Simulation summary

formula & symmetry & theory & remark & result \\
\hline
HfPd4Te5Se5 & P3m1 & PET-OMat-S (machine-learned potential) & doubtful: it includes the strain energy of another functional's geometry & formation energy -0.39 eV per atom \\
TaWMo4P6 & Pmm2 & DFT (PBEsol) & - & lattice constant a 3.216 Å; lattice constant b 9.613 Å; lattice constant c 5.580 Å; density 8.994 g/cm³; mean distance to the nearest neighbour 2.443 Å; shortest distance from P to its first shell of neighbours 2.435 Å \\